Task: estimate the HSE06 on r²SCAN geometries result for interstitial Ni atom at the Ga-type core of a perfect 60-degree dislocation in cubic gallium arsenide (GaAs) in #216 (Burgers vector 1/2⟨110⟩, line along ⟨110⟩, glide plane (111), core structure: glide set, with a 5/7 ring and a single period, one defect per 16.0 Å of line) (remark: the same calculation in r2SCAN missed its lab check in Si).
Answer: binding energy to the dislocation (positive = attractive) at a Fermi level 0.17 eV above the VBM 0.34 eV and binding energy to the dislocation (positive = attractive) at a Fermi level 1.08 eV above the VBM 0.89 eV

Task: estimate the optB88-vdW//rev-vdW-DF2 result for dissociation of adsorbed CH3N into CH2N* and H* on Al-terminated ZrAl3(110) (D0₂₃ structure) (remark: the same calculation in rev-vdW-DF2 missed its lab check).
Answer: activation energy from the adsorbed reactant 1.10 eV

Q: What does HSE06 give for the Vac(N)-S(N) complex in wurtzite aluminum nitride (ground-state structure at each charge state q) (remark: not checked against measurements)?
A: The relaxation volume for q = -1, EF at the VBM is 14.4 Å3, the relaxation volume in charge state -1 with the Fermi level at the conduction band minimum is 7.4 Å3, the sensitivity of the defect formation energy to biaxial tensile strain in the (001) plane, charge state -1, electron chemical potential at the VBM is -331 meV/%, the minimum ∂E_form/∂ε over orientations, uniaxial tension along [100] with lateral relaxation, charge state -1, Fermi level at Ev is -173 meV/% and the upper limit over orientations of the formation energy vs. tensile strain slope, uniaxial stress along [100], charge -1, Fermi energy at the valence band edge is -71 meV/%.

Task: estimate the PBEsol on r²SCAN geometries result for one impact of a neutral 5 eV O atom on self-supported h-BN sheet one atomic layer thick (incident along the normal, on a line that passes 0.71 Å from B at the top and 0.73 Å from N at the top, slab at 0 K) (remark: not checked against measurements; one trajectory, not a mean).
Answer: lasting energy change of the relaxed slab holding the O and whatever left it, at rest, relative to the untouched slab and the free projectile -2.13 eV